First-principles data

The nearest metal to an H on metal at interstitial H (charge -1) in amorphous mixed oxide of indium, gallium and zinc in the atomic proportions 5:1:6 was studied in r2SCAN ΔSCF (remark: not checked against measurements; a learned potential made the glass; without the cell's charged background, about 0.2 eV higher per unit of positive charge; some sites include a lasting rearrangement of the glass; most sites probably have a lower form), where its In 3d core-level shift (CLS) averaged over 6 In sites and referenced to the mean In binding energy in the defect-free film equals -0.11 eV, its ΔEB(In 3d) relative to the In average in the defect-free film (minimum of 6 In sites) equals -0.53 eV, its In 3d core-level binding energy shift relative to the In average in the defect-free film (maximum over 6 sites where the atom is In) equals 0.16 eV, its Zn 2p core-level shift (CLS) averaged over 9 Zn sites and referenced to the mean Zn binding energy in the defect-free film equals 0.08 eV, its ΔEB(Zn 2p) relative to the Zn average in the defect-free film (minimum of 9 Zn sites) equals -0.16 eV and its Zn 2p core-level binding energy shift relative to the Zn average in the defect-free film (maximum over 9 sites where the atom is Zn) equals 0.21 eV.
Within transition-state theory on rev-vdW-DF2//r2SCAN+rVV10, the reaction Hf(NMe2)4 → C8H23HfN4* + H* (by C-H scission; Hf(NMe2)4 = tetrakis(dimethylamido)hafnium) at a full inhibitor layer of butyl(dimethylamino)dimethylsilane (bound by SiMe2(nBu)(NMe2) → SiC8H20N* + ½ H2; 1.3 per nm²), less one molecule per cell, on pristine Cu(111) (surface cell area 1.48 nm², p = 10 Pa) (remark: not checked against measurements; no path to this product was searched; with estimated vibrations) is found to have a log10 of the rate constant of the reverse reaction in s⁻¹ at 250 °C of 9.6.
aqueous C2H4O7P2⁴⁻ (singlet, protonated at alcohol O; ligand, in any protonation state: 1-hydroxyethane-1,1-diphosphonate) was studied in ωB97M-V/SMD//B3LYP-D4 with no outer waters, where its HOMO energy equals -8.536 eV, its energy of the lowest unoccupied molecular orbital (which may be diffuse) equals 1.240 eV, its continuum solvation energy equals -3119.6 kJ/mol and its dipole moment relative to the centre of mass equals 9.44 D.
Within transition-state theory on optB88-vdW//r2SCAN+rVV10 (no better than guessing on published processes), the initial uptake of bis(ethylcyclopentadienyl)ruthenium after the inhibitor acetic acid (100 Pa; a layer with a one-molecule gap in each cell wherever it stays, which leaves SiOCH with none) on bare Cu(111) surface versus a methylated amorphous SiO₂ surface used to model SiOCH, with 2.8 Si-CH₃ and 1.4 OH per nm² (precursor gas at 10 Pa) (remark: r2SCAN+rVV10 missed its lab check on sticking probabilities; first steps on ideal surfaces, not a film's selectivity; one patch of a glass that a learned potential made; the limits are for a further step that takes 1 s or no time; the slab may have a lower form; this approach missed its lab check on selectivity; uptake on Cu(111) is rough; uptake on SiOCH may be too high) is found to have a lower bound on log10(r_uptake on Cu(111) / r_uptake on SiOCH) at 150 °C of -1.4 and an upper bound on log10 of the uptake-rate ratio, Cu(111) to SiOCH, at 150 °C of 2.3.
The reaction CH3(g) + H* → CH4(g) (abstraction by a radical) at a surface C atom on H-covered diamond(001)-2×1 (1.01 nm² supercell) was studied in transition-state theory on ωB97M-V//r2SCAN+rVV10 (remark: r2SCAN+rVV10 missed its lab check on barriers), where its log rate (base 10, s⁻¹ per free site) with the gas at 1 Torr as the initial state, at 700 °C equals 1.3, its log rate (base 10, s⁻¹ per free site) with the gas at 1 Torr as the initial state, at 900 °C equals 1.8 and its log rate (base 10, s⁻¹ per free site) with the gas at 1 Torr as the initial state, at 1100 °C equals 2.2.
Within HSE06-D3(BJ)//r2SCAN+rVV10, the reaction SiHCl3(g) → SiCl3* + H* (dissociative adsorption) at the two atoms of the upper terrace's last dimer (bare Si and bare Si) on stepped Si(001)-(2×1) with rebonded SB steps, H-terminated except at the reaction site (4.73 nm² supercell) (remark: r2SCAN+rVV10 missed its lab check on barriers) is found to have an Ea from the adsorbed state of 0.38 eV, a transition state energy with respect to the isolated reactants of -0.12 eV, an energy barrier of the reverse step of 2.48 eV and an energetic span δE, max(Ej − Ei) with state j after state i of 0.38 eV.
a free pair of neutral neon and mercury atoms (lowest state found, V(r)/(Z_1Z_2e²/4πε_0r)) was studied in scalar-relativistic r2SCAN (remark: not checked against measurements), where its screening function χ at an internuclear separation of 0.6 Å equals 0.0355, its screening function χ at an internuclear separation of 0.7 Å equals 0.0244, its screening function χ at an internuclear separation of 0.8 Å equals 0.0171, its screening function χ at an internuclear separation of 0.9 Å equals 0.0122, its screening function χ at an internuclear separation of 1 Å equals 0.00882 and its screening function χ at an internuclear separation of 1.1 Å equals 0.00637.
Within DFT-r2SCAN, an In atom (bonded to 4 O; 3.65 Å from the defect) at an O vacancy (charge 0; the missing O was bonded to 1 In, 2 Ga and 1 Zn; nearest metals In at 1.2 Å, Ga at 1.7 Å, Ga at 2.3 Å, Zn at 2.6 Å and In at 3.6 Å) in amorphous InGaZnO4 (cooled at 270 K/ps) (remark: such values missed their lab check, which had only other elements; a learned potential made the glass) is found to have a ¹¹⁵In C_Q of 194 MHz and a quadrupole asymmetry parameter η of 0.17.